Computed values

We ran GGA-PBEsol on the band of the Si-O stretch of OH bonded to Si (mixed with the rock of CH3 bonded to C; motion of the slab's own bonds; the higher in wavenumber of 2 such; 2 modes per cell) at the reacting site after the step O-SiMe3* + ZnEt2 → O-ZnEt* + SiMe3Et (earlier: SiMe3(NMe2) binds at O-H and loses NMe2 as HNMe2) on (101) surface of α-cristobalite SiO<sub>2</sub> with 4.9 Q³ silanols/nm² (cell area 1.6 nm²) (remark: the product may have lower forms) and found that its average interatomic distance in the bonds that stretch is 1.636 Å.